Simulation summary

K2O4Se (P21/c, #14) was studied in r2SCAN+rVV10, where its calculated E_gap equals 2.55 eV.